Task: estimate the PBEsol result for a F substitutional on O (F$_{\mathrm{O}}$) in monoclinic GeSiN$_{2}$O (Cc) (substituted fraction x = 1/6).
Answer: calculated largest spacing between adjacent energy levels near the Fermi level 1.805 eV and calculated energy separation between the highest filled and lowest empty states 0.549 eV

Q: What does HSEsol give for rhombohedral LaYAl$_{2}$O$_{6}$ (R32)?
A: The calculated largest spacing between adjacent energy levels near the Fermi level is 6.163 eV and the calculated energy separation between the highest filled and lowest empty states is 6.163 eV.

Q: What does r2SCAN give for a C substitutional on N (C$_{\mathrm{N}}$) (next to 1 Al and 3 Ga) in trigonal InGaAlN$_{3}$ (P3m1) (5.56% C substitution) (remark: doubtful: the moment doesn't fit the electron count, so bands are partly filled on this k-mesh)?
A: The calculated largest spacing between adjacent energy levels near the Fermi level is 1.175 eV and the calculated energy separation between the highest filled and lowest empty states is 0.000 eV.

Q: What does PBE give for a Co substitutional on Pt (Co$_{\mathrm{Pt}}$) in cubic HfPtSi (F-43m) (12.5% Co substitution)?
A: The calculated largest spacing between adjacent energy levels near the Fermi level is 1.158 eV and the calculated energy separation between the highest filled and lowest empty states is 0.000 eV.

Q: What does r2SCAN give for Ge substituting for In (site 2 of 2) in In2GaP3 (P3m1) (1 in 8)?
A: The calculated largest spacing between adjacent energy levels near the Fermi level is 0.898 eV and the calculated energy separation between the highest filled and lowest empty states is 0.000 eV.

Q: What does PBE+D3(BJ) give for a P substitutional on S (P$_{\mathrm{S}}$) (site 1 of 5) in trigonal Sn$_{3}$S$_{5}$Se (P3m1) (substituted fraction x = 1/20)?
A: The calculated largest spacing between adjacent energy levels near the Fermi level is 0.644 eV and the calculated energy separation between the highest filled and lowest empty states is 0.000 eV.

Task: estimate the r2SCAN+rVV10 result for a Bi substitutional on Ge (Bi$_{\mathrm{Ge}}$) in monoclinic GeSiO$_{4}$ (P2$_{1}$/c) (substituted fraction x = 1/8).
Answer: calculated largest spacing between adjacent energy levels near the Fermi level 1.494 eV and calculated energy separation between the highest filled and lowest empty states 0.351 eV

Task: estimate the WC result for Ga substituting for Si in CaSnSiO5 (C2/c) (1 in 4).
Answer: calculated largest spacing between adjacent energy levels near the Fermi level 3.099 eV and calculated energy separation between the highest filled and lowest empty states 0.000 eV

Q: What does HSE06@PBE give for a neutral Si-on-Ge antisite (site 1 of 2) in Ge5SiN8 (I-4) (28-atom cell)?
A: The calculated largest spacing between adjacent energy levels near the Fermi level is 3.987 eV and the calculated energy separation between the highest filled and lowest empty states is 3.987 eV.

Task: estimate the mBJ result for a neutral Sb vacancy in Al2AsSb (R3m) (28-atom cell).
Answer: calculated largest spacing between adjacent energy levels near the Fermi level 1.204 eV and calculated energy separation between the highest filled and lowest empty states 0.000 eV

Task: estimate the PBE0@PBE result for a neutral O interstitial in InAlN2 (P3m1) (36-atom cell).
Answer: calculated largest spacing between adjacent energy levels near the Fermi level 2.836 eV and calculated energy separation between the highest filled and lowest empty states 2.836 eV
Experimentally, Al0.5In0.5N (alloy, wurtzite, P63mc) has an optical gap of 2.56 eV (film, sputtered on sapphire, degenerate n-type 10^20-10^21 cm-3, Burstein-Moss shifted).

Task: estimate the PBE result for a neutral O vacancy (site 3 of 3) in Mg4MnO5 (R-3m) (40-atom cell).
Answer: calculated largest spacing between adjacent energy levels near the Fermi level 0.241 eV and calculated energy separation between the highest filled and lowest empty states 0.241 eV